DFT results

Within LAK on r2SCAN geometries, an O atom (bonded to 2 In, 1 Ga and 1 Zn; 2.81 Å from the defect) at interstitial H (charge -1; as H on metal; nearest metals Zn at 1.6 Å, Zn at 1.9 Å, In at 2.5 Å, Zn at 2.7 Å and In at 2.8 Å) in a-InGaZnO₄ model prepared by cooling at 3 K/ps (remark: such values missed their lab check; a learned potential made the glass; usually not the lowest form at this charge; includes a lasting rearrangement of the glass; the sign means little, as η is near 1) is found to have a ¹⁷O quadrupole coupling C_Q (eQV_zz/h) of 1.64 MHz.